DFT results

## SnTi₃S₈, 2D slab
PBEsol results
mean nearest-neighbour (NN) spacing: 2.434 Å
out-of-plane distance between the outermost atoms: 2.886 Å
lattice parameter along the a axis: 6.905 Å
average Ti-site bond length (6 nearest neighbors): 2.425 Å

## GeSSe in C2, atomic ordering with C2 symmetry
LDA results
effective mass of electrons: 0.59 m_e